DFT results

Task: estimate the RPBE on r²SCAN geometries result for Zn diffusing by the vacancy mechanism in trigonal Ni2Al3 (space group P-3m1) (replacing aluminum, with an aluminum-site vacancy as its partner) (remark: not checked against measurements).
Answer: Eb(solute–vacancy), with Eb > 0 for attraction 0.01 eV

Q: What does HSE06 on r²SCAN geometries give for the 90 O atoms in a-InGaZnO (In:Ga:Zn = 2:1:3) (quenched, defect-free, sample ID 7) (remark: such values missed their lab check; a learned potential made the glass)?
A: The mean absolute C_Q(¹⁷O) (all sites) is 3.35 MHz, the average magnitude of C_Q(¹⁷O) for the 34 O atoms bonded to 3 metals is 4.73 MHz and the average magnitude of C_Q(¹⁷O) for the 54 O atoms bonded to 4 metals is 2.56 MHz.